Crystal; Space group; Method; Bulk elastic modulus [GPa]
Ta3In; P4/mmm; PBEsol; 170
tetragonal Zn2LiRu; P4/mmm; PBEsol; 129
tetragonal CuCo3; P4/mmm; SevenNet-l3i5 (machine-learned potential); 157
tetragonal Sn2Ru2LaSr; P4mm; PBEsol; 62
hexagonal AlAgMg2; P63/mmc; EAM (force field); 56
Al4PAs3; R3m; PBEsol; 76
rhombohedral ordered HgS0.4Se0.6; R3m; Stillinger-Weber (force field); 58
Pd2SiGe2; Cm; PET-OMat-S (machine-learned potential); 96
tetragonal MoSi2C3; I-4m2; PBEsol; 220
Zn6TeS4Se; Cm; PBEsol; 70
MoNi2Al; P4/mmm; PBEsol; 215
CrCu2Pd; P4/mmm; HSE06; 122
hexagonal GaCaAsO; P63mc; PBEsol; 67
orthorhombic IrAsS; Pca21; PET-OMAD-S (machine-learned potential); 168
orthorhombic ordered In0.5Ga0.5S; Pmn21; PET-OMAD-S (machine-learned potential); 31
tetragonal PdCoTi2La; I4mm; HSE06; 105